Q: What does DFT-HSE06 give for L12 VRh3 (uniaxial [001] strain of -2.4%)?
A: The calculated band gap is 0.0 eV.

Task: estimate the DFT-r2SCAN result for monoclinic SrPdMnSiGe (C2, #5).
Answer: calculated band gap 0.0 eV

Q: What does DFT-HSE06 give for antiperovskite Mg3NP?
A: The calculated band gap is 2.5 eV.

Task: estimate the DFT-PBEsol result for Ti3TaAl2C2 (P3m1).
Answer: calculated band gap 0.0 eV